When La₂Zn₃InAl₄ (Amm2) is calculated with PBEsol, the DOS within ~0.2 eV of EF is 0.257 states/eV per atom, the arithmetic mean of the Voigt and Reuss shear moduli is 41.68 GPa, the Hill Young's modulus EH is 106.0 GPa, the Poisson's ratio (Voigt–Reuss–Hill average) is 0.272, the longitudinal acoustic velocity (polycrystalline average) is 4.825 km s⁻¹ and the S-wave velocity of the polycrystalline material is 2.702 km s⁻¹.

When BaMgBiF (P4/nmm) is calculated with PBEsol (remark: without LO-TO splitting), the highest Γ-point phonon frequency is 267 cm-1.